Computed values

trigonal PbFe₂Si₂O₈ [P-3] by r2SCAN+U -> maximum local magnetic moment 3.77 Bohr magnetons, net magnetization 0.00 T, energy by which FM order is favored over the best competing order -5 meV per magnetic atom
Cu4Mg5S7 [P-3m1] by HSE06 -> theoretical smallest direct band-gap energy E_g,dir 1.71 eV
Ba2SrWO6 [R3] by r2SCAN -> volume 16.8 Å³ per atom
orthorhombic TcP [Pnma] by r2SCAN -> E_form -0.63 eV per atom
MnBr3 [C2/m] by r2SCAN -> maximum local magnetic moment 3.74 Bohr magnetons, net magnetization 0.00 T, energy by which FM order is favored over the best competing order -29 meV per magnetic atom
tetragonal KPt₂O₄ [I4₁/a] by r2SCAN -> E_form -0.83 eV per atom
cubic YZrRh₂ [Fm-3m] by r2SCAN -> net spin moment 0.00 Bohr magnetons per atom
trigonal Tl₂PtF₆ [P-3m1] by HSE06 -> E_form -1.75 eV per atom